crystal & space group & case & theory & result \\
\hline
zinc-blende AlAs & F-43m & carriers: electrons & full matrix elements in PBEsol, on HSE06's bands & electron mobility μe (full matrix elements) 540 cm² V⁻¹ s⁻¹ \\
AuAlTe2 & I-42d & - & hybrid DFT (HSE06) & computed electronic band gap 1.2 eV \\
ReCs3O5 & P2_12_12_1 & (001) facet & DFT (r2SCAN) & valence band maximum below the vacuum level 3.7 eV \\
CdGeN2 & Pna21 & temperature: 300 & Boltzmann equation in r2SCAN & κl,avg at room temperature (r²SCAN) 26.0 W/m-K; lattice contribution to the thermal conductivity along the least conducting axis at room temperature, calculated by solving the BTE with the r²SCAN functional 23.47 W/m-K; r2SCAN Boltzmann-transport lattice thermal conductivity anisotropy (highest/lowest direction) at room temperature 1.17; mean relative phonon linewidth at room temperature (BTE, r2SCAN) 0.74 %; fractional contribution of intermode tunnelling to κph at room temperature from the phonon Boltzmann equation in r2SCAN 0.51 % \\
MoTe3O9 & P31c & - & DFT-PBEsol & ΔHf -1.3 eV/atom \\
PbMg3Ba2Sb3 & P-3m1 & - & DFT (r2SCAN) & density ρ 5.07 g/cm^3; signed distance to the hull of all other phases (positive above) 3 meV atom⁻¹; atomization energy per atom 3.09 eV/atom; density of states at the Fermi level 0.02 per eV per atom \\
Zn3AsP & I4_1/acd & - & r2SCAN+rVV10 & density ρ 5.28 g/cm^3; signed distance to the hull of all other phases (positive above) 4 meV atom⁻¹; atomization energy per atom 2.55 eV/atom \\
HfBa2RbO4F & I4/mcm & (112) facet & DFT (r2SCAN) & surface energy per unit area 0.7 J m⁻² \\
Be5Te4Se & R3m & temperature: 300, mass of: Be, mass: 5.0 & Boltzmann equation in r2SCAN+rVV10, with Be's mass set to 5 & orientation-averaged phonon thermal conductivity at room temperature from the Boltzmann transport equation using r²SCAN and a modified mass for one element 47.46 W/m-K; lattice thermal conductivity along the most conductive direction at room temperature (BTE, r2SCAN, atomic mass of one element changed) 52.69 W/m-K; lattice thermal conductivity along the least conductive direction at room temperature (BTE, r2SCAN, one element's atomic mass modified) 36.99 W/m-K; κL,max/κL,min at room temperature (r²SCAN, BTE, mass of one element modified) 1.42; direction-averaged κL at room temperature without isotope scattering (r2SCAN phonon BTE, modified atomic mass for one element) 66.68 W/m-K; r²SCAN BTE mode-averaged phonon linewidth normalized by frequency at room temperature with mass substitution on one element 0.53 % \\
perovskite WLaN3 & - & temperature: 300 & derived from AMSET without the carriers' screening of phonons (r2SCAN's bands fitted to HSE06's, with spin-orbit coupling), and from the phonons' Boltzmann equation (r2SCAN) & ZT_max (p-type, T = 600 K, κph scaled from 300 K) 0.19 \\
Al6Ni5O14 & Pmma & temperature: 300 & Boltzmann equation in r2SCAN & mean relative phonon linewidth at room temperature (BTE, r2SCAN) 0.98 %; fractional contribution of intermode tunnelling to κph at room temperature from the phonon Boltzmann equation in r2SCAN 4.89 % \\
Na3Sc2Se3 & R-3m & spin-orbit: if heavy & DFT (r2SCAN) & phonon-limited resistivity along the most conductive direction at room temperature 17.32 uOhm cm; ratio of the largest to the smallest principal resistivity 11.98; ρph(77 K) from Ziman's formula (r2SCAN, with any SOC correction) 4.01 uOhm cm; phonon-limited TCR at room temperature (r2SCAN, including any SOC correction) 0.359 % per K; Drude relaxation time at room temperature (r2SCAN, with any spin-orbit correction) 19.1 fs; Drude plasma frequency from r2SCAN, SOC-corrected where applicable 3.21 eV \\
TlCs2P7 & Cm & - & r2SCAN+rVV10 & ΔHf -0.4 eV/atom \\
Sn2KCsO3 & R-3m & - & hybrid DFT (HSE06) & computed electronic band gap 1.5 eV \\
CuNaSi6As6 & P2/m & - & DFT (r2SCAN) & bulk modulus B 32 GPa \\
HgBaGeTe4 & Ama2 & temperature: 300 & Boltzmann equation in r2SCAN & κl,avg at room temperature (r²SCAN) 0.46 W/m-K; lattice contribution to the thermal conductivity along the least conducting axis at room temperature, calculated by solving the BTE with the r²SCAN functional 0.38 W/m-K; r2SCAN Boltzmann-transport lattice thermal conductivity anisotropy (highest/lowest direction) at room temperature 1.34; mean relative phonon linewidth at room temperature (BTE, r2SCAN) 5.57 %; fractional contribution of intermode tunnelling to κph at room temperature from the phonon Boltzmann equation in r2SCAN 21.21 % \\
Mn6Ba10O25 & P-6 & temperature: 300 & Boltzmann equation in PET-OMat, on a structure that the potential relaxed and DFT didn't & phonon ⟨Γ/ω⟩ at room temperature (MLIP, BTE) 30.60 % \\
Al5Bi2LaS12 & I4_1/acd & - & DFT (r2SCAN) & density ρ 4.16 g/cm^3; signed distance to the hull of all other phases (positive above) 17 meV atom⁻¹; atomization energy per atom 4.29 eV/atom \\
ZnSc26N27 & Fm-3m & - & DFT (r2SCAN) & density ρ 4.37 g/cm^3; signed distance to the hull of all other phases (positive above) 28 meV atom⁻¹; atomization energy per atom 6.43 eV/atom; density of states at the Fermi level 0.11 per eV per atom \\
Al5Ag3Ac2 & P4mm & - & DFT-PBEsol & elastic shear modulus 38 GPa; E 98 GPa \\
AuCu4Tb & F-43m & - & DFT (r2SCAN) & ΔHf -0.4 eV/atom \\
wurtzite MgS & P63mc & - & GW (G0W0 from r2SCAN) & computed electronic band gap 5.6 eV \\
GeSiS4 & I-4 & - & r2SCAN+rVV10 & bulk modulus B 30 GPa \\
ZrScSbTe & Pmma & - & r2SCAN+rVV10 & density ρ 6.34 g/cm^3; signed distance to the hull of all other phases (positive above) 88 meV atom⁻¹; atomization energy per atom 4.94 eV/atom; density of states at the Fermi level 0.67 per eV per atom \\